DFT results

| Crystal | Space group | System | Functional | Remark | Surface energy γ [J/m²] | experiment |
|---|---|---|---|---|---|---|
| tetragonal ordered Zr<sub>0.5</sub>Ti<sub>0.5</sub>C | P4/mmm | (110) slab, thickness t = 4.5 Å | DFT-LDA | doubtful: it includes the strain energy of another functional's geometry | 1.93 | - |
| C54 titanium digermanide | Fddd | (100) slab, thickness t = 6.2 Å | DFT (PBEsol) | - | 1.83 | - |
| hexagonal PbGe<sub>2</sub>C | P-6m2 | (11-20) slab, thickness t = 7.9 Å | DFT (PBE) | - | 0.46 | - |
| BaSrF2Cl2 | Imma | (110) surface, 6.5 Å film | PBE+D4 | doubtful: it includes the strain energy of another functional's geometry | 0.53 | - |
| L12 Fe<sub>3</sub>Ni | Pm-3m | (111) slab, thickness t = 6.0 Å | DFT (PBEsol) | - | 2.56 | - |
| In | R-3m | (11-20) surface, 9.0 Å film | DFT (PBE) | - | 0.35 | In (I4/mmm): mean surface energy = 0.63 J/m² (generally measured just below the melting point) |
| rhombohedral TiTaRu<sub>4</sub>Al<sub>2</sub> | R-3m | (11-20) slab, thickness t = 8.6 Å | DFT (PBEsol) | - | 2.76 | - |
| zinc-blende CdSe | F-43m | (110) surface, 12.9 Å film | TPSS | doubtful: it includes the strain energy of another functional's geometry | 0.25 | - |
| RuNiAl6 | P-6m2 | (11-20) surface, 8.4 Å film | DFT (r2SCAN) | doubtful: it includes the strain energy of another functional's geometry | 1.32 | - |
| monoclinic nickel trialuminide (NiAl<sub>3</sub>) | P2<sub>1</sub>/m | (010) slab, thickness t = 4.3 Å | DFT (PBEsol) | - | 1.45 | - |
| monoclinic BaSeS<sub>3</sub> | P2<sub>1</sub>/m | (001) slab, thickness t = 13.6 Å | DFT (PBEsol) | - | 0.18 | - |
| orthorhombic OsB2 | Pmmn | (100) surface, 8.7 Å film | PET-OMAD-S (machine-learned potential) | - | 2.72 | - |
| Cu2Al3 | C2/m | (010) surface, 17.5 Å film | DFT (PBEsol) | - | 1.25 | - |
| C14 Be2Fe | P63/mmc | (10-10) surface, 3.6 Å film | PET-OMat-S (machine-learned potential) | - | 2.84 | - |
| Pd2SnGe | Pmn21 | (100) surface, 5.4 Å film | DFT-LDA | - | 1.33 | - |
| cubic aluminum antimonide (AlSb) | F-43m | (110) slab, thickness t = 13.2 Å | MACE-MPA-0 (machine-learned potential) | - | 0.53 | - |
| zinc-blende ZnTe | - | (110) slab, thickness t = 10.9 Å | PBE+D3(BJ) | doubtful: it includes the strain energy of another functional's geometry | 0.45 | surface energy = 0.56 J/m² ((110) face, fracture energy, fracture experiments) |
| tetragonal VCo<sub>3</sub> | I4/mmm | (100) slab, thickness t = 5.2 Å | MEAM (force field) | - | 2.44 | - |
| monoclinic lead(II) sulfite (PbSO<sub>3</sub>) | P2<sub>1</sub>/m | (010) slab, thickness t = 5.3 Å | DFT (PBEsol) | - | 0.30 | - |
| zhangpeishanite (BaFCl) | - | (100) slab, thickness t = 6.5 Å | PET-MAD-S 1.6 (machine-learned potential) | - | 0.55 | - |
| tetragonal Cu<sub>2</sub>As | P4/nmm | (100) slab, thickness t = 3.8 Å | DFT (PBEsol) | - | 0.89 | - |
| CrMn2Se3 | Immm | (100) surface, 5.6 Å film | DFT (PBEsol) | - | 0.86 | - |
| ScGa3C3 | P-6m2 | (11-20) surface, 6.9 Å film | DFT (r2SCAN) | - | 0.15 | - |
| TiIrSi2 | Pmn21 | (100) surface, 7.8 Å film | DFT (r2SCAN) | doubtful: it includes the strain energy of another functional's geometry | 1.38 | - |